Calculated properties

compound; space group; case; method; remark; vacuum work function [eV]
Ca₃Ga₄Si₂; -; (110) film, about 8 Å thick, orientation given in the ordered crystal's axes, with strontium in place of the outermost calcium; PBEsol; -; 3.64
Hf₂AsP; P6₃/mmc, no. 194; (112̄0) surface, film thickness 3.7 Å; PBEsol; -; 4.68
CaLaPt₄In₂; P6̄m2, no. 187; (112̄0) surface, film thickness 9.2 Å; PBEsol; -; 3.78
CaLaAuZn; F4̄3m, no. 216; (1 1 0) surface, film thickness 10.3 Å; r2SCAN; -; 2.96
Mg₂Pd₃Sn; P3̄m1, no. 164; (112̄0) surface, film thickness 11.3 Å; r2SCAN+D3(BJ); -; 4.29
HfZrGe₂; Pmc2₁, no. 26; (0 1 0) surface, film thickness 5.3 Å; HSE06; -; 3.98
Ca4PdAu2Ag; R-3m; (11-20) surface, 12.6 Å film; HSE06; -; 2.85
Sc₂Co₂Zn; -; (100) film, roughly 10 angstroms thick, using the ordered phase's crystallographic axes; r2SCAN; -; 3.89
CaYPt₂; Fm3̄m, no. 225; (1 1 0) surface, film thickness 9.7 Å; r2SCAN; -; 3.06
MgZrPtPd; F4̄3m, no. 216; (1 1 0) surface, film thickness 6.9 Å; PBEsol; -; 4.11
WCuAl; P3112; (0001) surface, 10.6 Å film; LDA; -; 4.61
Y₃ZnN; Cmcm, no. 63; (1 0 0) surface, film thickness 5.3 Å; HSE06; -; 2.60
CrB-type YGe; Cmcm; (110) surface, 3.9 Å film; mBEEF; -; 2.62
Mg₂Ni₃In; P6₃/mmc, no. 194; (101̄0) surface, film thickness 8.8 Å; r2SCAN+rVV10; -; 3.93
ScPdP; Pnma, no. 62; (0 0 1) surface, film thickness 11.2 Å; PBEsol; -; 3.23
Ni3AuSb8; R-3; (0001) surface, 7.3 Å film; r2SCAN+rVV10; -; 4.68
In2Au2Sn; P21/m; (010) surface, 9.4 Å film; LDA; -; 4.54
Sr3Rh4Zn2; C2/m; (110) surface, 8.0 Å film; PBEsol; -; 3.06
VSnO₄; I4₁md, no. 109; (1 1 0) surface, film thickness 6.9 Å; r2SCAN; -; 5.54
PtB; I4/mmm; (100) surface, 7.6 Å film; HISS+SOC; -; 5.13
WNi3; I4/mmm; (100) surface, 3.5 Å film; HISS+SOC; -; 5.10
Nb₂GaC MAX phase; P6₃/mmc, no. 194; (112̄0) surface, film thickness 6.2 Å; optPBE-vdW; -; 3.77
MnFeS₂; P4̄m2, no. 115; sheet, 1 ML; r2SCAN+SOC; doubtful; 5.34
FeSi; Pm3̄m, no. 221; (1 1 0) surface, film thickness 5.8 Å; r2SCAN; -; 4.93
La3GeS2; P-3m1; (11-20) surface, 6.4 Å film; LDA; -; 3.11
Fe2Co3Ni2; R3m; (11-20) surface, 6.2 Å film; PBEsol; -; 4.47
MnPt₂Al; -; (110) film, approximately 12 Å thick, with In on the outermost Al sites; r2SCAN; -; 4.36
Nb₃MoRu; Cmcm, no. 63; (1 1 0) surface, film thickness 8.7 Å; optPBE-vdW; -; 4.08
La₂AsTe; R3̄m, no. 166; (112̄0) surface, film thickness 11.0 Å; r2SCAN+SOC; -; 2.70
Ta₃NbV; C2/m, no. 12; (1 0 0) surface, film thickness 19.8 Å; r2SCAN; -; 3.66
Y2Pt6P; R-3m; (0001) surface, 5.7 Å film; r2SCAN; -; 4.88
MoCo₂Al; Fm3̄m, no. 225; (1 1 0) surface, film thickness 6.2 Å; r2SCAN; -; 4.70